## low-density amorphous InGaZnO4 (5.53 g/cm³), O atom (neighbours Ga at 1.80 Å (which has 3 O), Zn at 2.20 Å (5 O), In at 2.22 Å (5 O), In at 2.40 Å (6 O); 2.51 Å from the defect) at an O vacancy (charge +2; the missing O was bonded to 2 In, 1 Ga and 1 Zn; nearest metals Ga at 2.2 Å, In at 2.3 Å, In at 2.6 Å, Zn at 3.7 Å and Zn at 3.7 Å), convolved with a 1 eV broadening function, energies calibrated on the observed peak of ZnO
LAK with a full core hole on r2SCAN geometries results
remark: not checked against measurements; a learned potential made the glass; includes a lasting rearrangement of the glass
σ_peak (O K-edge absorption, 1st of 2 peaks): 1.14 Mb
σ_abs at O K-edge peak 2 of 2: 0.82 Mb